Simulation summary

Compound  Symmetry  Method  Result
monoclinic RbCrGeSe3  #11  HSE06 hybrid DFT  calculated energy gap 1.12 eV
triclinic TlMn(BO3)2  #2  r2SCAN+U shifted to the HSE06 gap  photon energy hν at the 1 per micron onset of direct absorption 3.20 eV; calculated onset energy in excess of the band gap Eg 0.17 eV; photon energy hν at the 10 per micron onset of direct absorption 4.03 eV; 589 nm absorption coefficient due to k-conserving transitions 0.00 per μm; η_max of an ideal 0.5 μm thick solar cell (direct transitions only) 2.1 %